r²SCAN+rVV10 predicts that BiGa [C2/m] has an interband ε2 (3 eV) of 11 and an interband ε2 (5 eV) of 2.9.

r²SCAN gives Ti3PdC [I4/mcm] an interband ε2 (0.5 eV) of 47, an interband ε2 (0.75 eV) of 35, an interband ε2 (1 eV) of 31, an interband ε2 (1.25 eV) of 25, an interband ε2 (1.5 eV) of 19 and an interband ε2 (2 eV) of 15.

r²SCAN predicts that Y4CSe3 [Cmmm] has an interband ε2 (0.5 eV) of 36, an interband ε2 (0.75 eV) of 16, an interband ε2 (1 eV) of 9.0, an interband ε2 (1.25 eV) of 4.6, an interband ε2 (1.5 eV) of 5.6 and an interband ε2 (2 eV) of 4.7.

r²SCAN gives Pd6PtGa [P4/mmm] an interband ε2 (3 eV) of 11 and an interband ε2 (5 eV) of 5.5.